DFT results

amorphous phase of In-Ga-Zn-O with 2:1:1 cation stoichiometry, Zn atom (bonded to 3 O; to 4 O without the defect; 3.50 Å from the defect) at an O vacancy holding one H (charge -1; as H on metal; the missing O was bonded to 2 In and 1 Ga; nearest metals Ga at 1.5 Å, In at 1.7 Å, In at 2.3 Å, Ga at 3.8 Å and In at 3.9 Å) by DFT-r2SCAN (remark: not checked against measurements; a learned potential made the glass; metals trap two of the electrons, and in HSE06 such forms are almost never as stable as charge +1; without the cell's charged background, about 0.2 eV higher per unit of positive charge; with the core hole its sign may differ) -> initial-state Zn 1s core-level binding energy shift relative to the Zn average in the defect-free film 0.43 eV, Zn 1s BE shift (initial state only, same atom, defective minus pristine) 0.30 eV
InGaZnO4 in the amorphous state, Zn atom (bonded to 4 O; 3.40 Å from the defect) at an O vacancy holding two H (charge +2; as one H on metal and a hydroxyl; the missing O was bonded to 3 In and 1 Zn; nearest metals In at 1.8 Å, Zn at 2.0 Å, In at 2.4 Å, In at 2.6 Å and Ga at 3.5 Å) by DFT-r2SCAN (remark: not checked against measurements; a learned potential made the glass; includes a lasting rearrangement of the glass; without the cell's charged background, about 0.2 eV higher per unit of positive charge; with the core hole its sign may differ) -> initial-state Zn 1s core-level binding energy shift relative to the Zn average in the defect-free film 0.11 eV, Zn 1s BE shift (initial state only, same atom, defective minus pristine) -0.09 eV
Ga-Zn-O in the amorphous phase (Ga:Zn at. ratio 1:2), Zn atom (bonded to 4 O; 2.44 Å from the defect) at interstitial H (charge -1; as a hydroxyl; nearest metals Ga at 2.3 Å, Zn at 2.3 Å, Zn at 2.4 Å, Zn at 2.6 Å and Zn at 2.7 Å) by DFT-r2SCAN (remark: not checked against measurements; a learned potential made the glass; metals trap two of the electrons, and in HSE06 such forms are almost never as stable as charge +1; includes a lasting rearrangement of the glass; without the cell's charged background, about 0.2 eV higher per unit of positive charge; with the core hole its sign may differ) -> initial-state Zn 1s core-level binding energy shift relative to the Zn average in the defect-free film -0.22 eV, Zn 1s BE shift (initial state only, same atom, defective minus pristine) -0.45 eV
In-Zn-O in the amorphous phase (In:Zn at. ratio 1:3), Zn atom (bonded to 3 O; to 4 O without the defect; 1.68 Å from the defect) at an O vacancy (charge 0; the missing O was bonded to 1 In and 3 Zn; nearest metals Zn at 1.7 Å, In at 1.9 Å, Zn at 1.9 Å, Zn at 2.2 Å and Zn at 3.0 Å) by DFT-r2SCAN (remark: not checked against measurements; a learned potential made the glass; it may ionize in a larger cell; with the core hole its sign may differ) -> initial-state Zn 1s core-level binding energy shift relative to the Zn average in the defect-free film 0.61 eV, Zn 1s BE shift (initial state only, same atom, defective minus pristine) 0.70 eV
amorphous phase of In-Ga-Zn-O with 1:3:2 cation stoichiometry, Zn atom (bonded to 5 O; 3.92 Å from the defect) at an O vacancy holding one H (charge +1; as H on metal; the missing O was bonded to 2 In, 1 Ga and 1 Zn; nearest metals Ga at 1.7 Å, In at 2.1 Å, In at 2.6 Å, Zn at 2.6 Å and Ga at 3.7 Å) by DFT-r2SCAN (remark: not checked against measurements; a learned potential made the glass; without the cell's charged background, about 0.2 eV higher per unit of positive charge; with the core hole its sign may differ) -> initial-state Zn 1s core-level binding energy shift relative to the Zn average in the defect-free film -0.67 eV, Zn 1s BE shift (initial state only, same atom, defective minus pristine) 0.01 eV
amorphous phase of In-Ga-Zn-O with 1:2:1 cation stoichiometry, Zn atom (bonded to 4 O; 3.59 Å from the defect) at an O vacancy holding one H (charge +1; as H on metal; the missing O was bonded to 3 Ga; nearest metals Ga at 1.9 Å, Ga at 2.3 Å, Ga at 2.3 Å, Zn at 2.5 Å and Ga at 3.4 Å) by DFT-r2SCAN (remark: not checked against measurements; a learned potential made the glass; without the cell's charged background, about 0.2 eV higher per unit of positive charge; with the core hole its sign may differ) -> initial-state Zn 1s core-level binding energy shift relative to the Zn average in the defect-free film 0.34 eV, Zn 1s BE shift (initial state only, same atom, defective minus pristine) -0.01 eV
amorphous phase of In-Ga-Zn-O with 5:1:6 cation stoichiometry, Zn atom (with a share of the trapped electrons; neighbours O at 1.97, 2.01 and 2.03 Å; nearest metal In at 2.56 Å; 4.76 Å from the defect) at interstitial H (charge -1; as a hydroxyl; nearest metals In at 2.2 Å, Zn at 2.4 Å, Zn at 2.5 Å, In at 2.5 Å and In at 2.9 Å) by DFT-r2SCAN (remark: not checked against measurements; a learned potential made the glass; metals trap two of the electrons, and in HSE06 such forms are almost never as stable as charge +1; includes a lasting rearrangement of the glass; without the cell's charged background, about 0.2 eV higher per unit of positive charge; with the core hole its sign may differ) -> initial-state Zn 1s core-level binding energy shift relative to the Zn average in the defect-free film 0.71 eV, Zn 1s BE shift (initial state only, same atom, defective minus pristine) 0.18 eV
amorphous phase of In-Ga-Zn-O with 5:1:3 cation stoichiometry, Zn atom (bonded to 4 O; 3.66 Å from the defect) at interstitial H (charge +1; as a hydroxyl; nearest metals In at 2.3 Å, In at 2.5 Å, In at 2.6 Å, Ga at 2.6 Å and In at 3.2 Å) by DFT-r2SCAN (remark: not checked against measurements; a learned potential made the glass; without the cell's charged background, about 0.2 eV higher per unit of positive charge; with the core hole its sign may differ) -> initial-state Zn 1s core-level binding energy shift relative to the Zn average in the defect-free film -0.03 eV, Zn 1s BE shift (initial state only, same atom, defective minus pristine) 0.00 eV
amorphous phase of In-Ga-Zn-O with 1:3:6 cation stoichiometry, Zn atom (bonded to 4 O; 2.89 Å from the defect) at interstitial H (charge -1; as a hydroxyl; nearest metals Zn at 2.4 Å, Zn at 2.7 Å, In at 2.7 Å, In at 2.7 Å and In at 2.8 Å) by DFT-r2SCAN (remark: not checked against measurements; a learned potential made the glass; metals trap two of the electrons, and in HSE06 such forms are almost never as stable as charge +1; includes a lasting rearrangement of the glass; without the cell's charged background, about 0.2 eV higher per unit of positive charge; with the core hole its sign may differ) -> initial-state Zn 1s core-level binding energy shift relative to the Zn average in the defect-free film -0.28 eV, Zn 1s BE shift (initial state only, same atom, defective minus pristine) 0.02 eV
In-Zn-O in the amorphous phase (In:Zn at. ratio 1:5), Zn atom (with a share of the trapped electrons; neighbours O at 1.95 and 2.00 Å; nearest metal Zn at 2.42 Å; 1.94 Å from the defect) at an O vacancy holding one H (charge -1; as H on metal; the missing O was bonded to 4 Zn; nearest metals Zn at 1.8 Å, Zn at 1.9 Å, Zn at 2.2 Å, Zn at 2.8 Å and Zn at 3.4 Å) by DFT-r2SCAN (remark: not checked against measurements; a learned potential made the glass; it may ionize in a larger cell; metals trap two of the electrons, and in HSE06 such forms are almost never as stable as charge +1; without the cell's charged background, about 0.2 eV higher per unit of positive charge; with the core hole its sign may differ) -> initial-state Zn 1s core-level binding energy shift relative to the Zn average in the defect-free film 1.31 eV, Zn 1s BE shift (initial state only, same atom, defective minus pristine) 1.16 eV
amorphous phase of In-Ga-Zn-O with 1:1:4 cation stoichiometry, Zn atom (bonded to 4 O; 3.81 Å from the defect) at an O vacancy holding two H (charge 0; as two H on metals; the missing O was bonded to 1 Ga and 2 Zn; nearest metals Zn at 1.8 Å, Zn at 1.9 Å, Ga at 2.4 Å, Zn at 3.3 Å and Ga at 3.3 Å) by DFT-r2SCAN (remark: not checked against measurements; a learned potential made the glass; with the core hole its sign may differ) -> initial-state Zn 1s core-level binding energy shift relative to the Zn average in the defect-free film 0.17 eV, Zn 1s BE shift (initial state only, same atom, defective minus pristine) 0.04 eV
amorphous In-Ga-Zn oxide (In:Ga:Zn = 2:1:2), Zn atom (bonded to 5 O; 3.54 Å from the defect) at interstitial H (charge +1; as a hydroxyl; nearest metals Ga at 2.3 Å, Ga at 2.5 Å, Zn at 2.7 Å, Ga at 3.3 Å and In at 3.3 Å) by DFT-r2SCAN (remark: not checked against measurements; a learned potential made the glass; includes a lasting rearrangement of the glass; without the cell's charged background, about 0.2 eV higher per unit of positive charge; with the core hole its sign may differ) -> initial-state Zn 1s core-level binding energy shift relative to the Zn average in the defect-free film -0.31 eV, Zn 1s BE shift (initial state only, same atom, defective minus pristine) 0.05 eV
amorphous phase of In-Ga-Zn-O with 3:1:1 cation stoichiometry, Zn atom (bonded to 5 O; 3.35 Å from the defect) at an O vacancy (charge +2; the missing O was bonded to 2 In and 2 Zn; nearest metals In at 2.0 Å, Zn at 2.3 Å, Zn at 2.3 Å, In at 3.0 Å and Zn at 3.4 Å) by DFT-r2SCAN (remark: not checked against measurements; a learned potential made the glass; includes a lasting rearrangement of the glass; without the cell's charged background, about 0.2 eV higher per unit of positive charge; with the core hole its sign may differ) -> initial-state Zn 1s core-level binding energy shift relative to the Zn average in the defect-free film 0.18 eV, Zn 1s BE shift (initial state only, same atom, defective minus pristine) 0.04 eV
Ga-Zn-O in the amorphous phase (Ga:Zn at. ratio 5:1), Zn atom (bonded to 3 O; to 4 O without the defect; 1.56 Å from the defect) at an O vacancy (charge 0; the missing O was bonded to 2 Ga and 2 Zn; nearest metals Zn at 1.6 Å, Ga at 1.6 Å, Zn at 2.2 Å, Ga at 2.3 Å and Ga at 3.2 Å) by DFT-r2SCAN (remark: not checked against measurements; a learned potential made the glass; with the core hole its sign may differ) -> initial-state Zn 1s core-level binding energy shift relative to the Zn average in the defect-free film 0.04 eV, Zn 1s BE shift (initial state only, same atom, defective minus pristine) 0.34 eV
amorphous phase of In-Ga-Zn-O with 4:2:3 cation stoichiometry, Zn atom (neighbours O at 1.99, 2.00, 2.04 and 2.06 Å; nearest metal Zn at 3.05 Å; 3.54 Å from the defect) at interstitial H (charge +1; as a hydroxyl; nearest metals Zn at 2.5 Å, In at 2.6 Å, Ga at 2.6 Å, In at 3.3 Å and Ga at 3.4 Å) by DFT-r2SCAN (remark: not checked against measurements; a learned potential made the glass; includes a lasting rearrangement of the glass; without the cell's charged background, about 0.2 eV higher per unit of positive charge; with the core hole its sign may differ) -> initial-state Zn 1s core-level binding energy shift relative to the Zn average in the defect-free film 0.06 eV, Zn 1s BE shift (initial state only, same atom, defective minus pristine) -0.15 eV
amorphous phase of In-Ga-Zn-O with 3:1:2 cation stoichiometry, Zn atom (bonded to 4 O; 2.43 Å from the defect) at interstitial H (charge -1; as a hydroxyl; nearest metals Zn at 2.4 Å, Zn at 2.4 Å, In at 2.6 Å, In at 2.7 Å and In at 2.9 Å) by DFT-r2SCAN (remark: not checked against measurements; a learned potential made the glass; the structure isn't a minimum in HSE06; it may ionize in a larger cell; metals trap two of the electrons, and in HSE06 such forms are almost never as stable as charge +1; includes a lasting rearrangement of the glass; without the cell's charged background, about 0.2 eV higher per unit of positive charge; with the core hole its sign may differ) -> initial-state Zn 1s core-level binding energy shift relative to the Zn average in the defect-free film 0.22 eV, Zn 1s BE shift (initial state only, same atom, defective minus pristine) 0.11 eV